First-principles data

| Crystal | Functional | Remark | Al-for-N substitution energy vs. solid Al (Al source) and NH$_{3}$(g) less 3/2 H$_{2}$ (N sink) [eV] |
|---|---|---|---|
| Al-for-N substitution at one site 4.3 Å below the TiN(100) surface | RPBE on rescaled rev-vdW-DF2 geometries | the same calculation in rev-vdW-DF2 missed its lab check on pure metals; run without spin, though it may be magnetic | 7.27 |